First-principles data

- rhombohedral Sb2FeGaO6 (R3): SevenNet-0 (machine-learned potential) lowest zone-center optical phonon frequency (negative if imaginary) 54.02 1/cm
- cubic CdGa2S4 (Fd-3m): DFT (PBEsol) total (electronic + ionic) dielectric constant 15.0; vs measured: CdGa2S4 (I-4): static permittivity = 12.3 (in the basal plane, 300 K)
- tetragonal KLaRu2Se6 (P4/mmm): DFT (PBE) DOS near EF (about ±0.2 eV) 0.998 states/eV per atom, near-EF spin polarization -6.38 %, largest local spin magnetic moment μ_spin 0.796 μ_B
- MgHgS2 (R3m), -1.2% biaxial strain in the (0001) plane: DFT (PBEsol) volume per atom 23.6 A^3/atom
- trigonal ordered HgS0.75Se0.25 (P3m1), cell parameters taken from Cd4S3Se: revPBE+D3 theoretical energy band gap 0.00 eV
- Pb3ZnS4 (R-3m): PET-OMat-S (machine-learned potential) volume per atom 24.2 A^3/atom
- tetragonal Re2MoO9 (I4/mmm), I4/mmm configuration, 67% heteroatomic pairs: DFT (PBE) ρ_calc 6.253 g/cm3, avg. NN distance rNN 1.877 Å, cell parameter a 5.350 Å, lattice constant c 22.72 Å
- Ge2SSe (P4/nmm): r2SCAN meta-GGA ρ_calc 4.739 g/cm3, avg. NN distance rNN 2.466 Å, cell parameter a 3.938 Å, lattice constant c 11.58 Å, avg. NN distance at the Ge site (6 neighbors) 2.823 Å
- orthorhombic Ba3ZrTi2O9 (Pmm2): PET-MAD-S 1.6 (machine-learned potential) volume per atom 13.7 A^3/atom
- orthorhombic Cs2S3 (Cmc21): PW91 theoretical direct gap Eg,dir 1.378 eV
- orthorhombic Pb2InNbO6 (Amm2): DFT (PBE) formation energy -1.81 eV/atom
- rhombohedral NiCu5Al2 (R-3m), (11-20) biaxial strain, ε = -1%: EAM (force field) strain energy per atom 1.720 meV/atom, average in-plane normal stress (+ tensile, − compressive) -2.153 GPa
- BeNi (Pm-3m): r2SCAN meta-GGA volume per atom 8.7 A^3/atom
- trigonal ordered MoSe1.5Te0.5 (P3m1): rev-vdW-DF2 conduction-band effective mass 0.55 m_e
- rhombohedral ZrMoN2 (R-3m): PET-OMat-S (machine-learned potential) incompressibility 287 GPa
- orthorhombic Rh3Cu (Pmmm): AM05 formation energy 0.06 eV/atom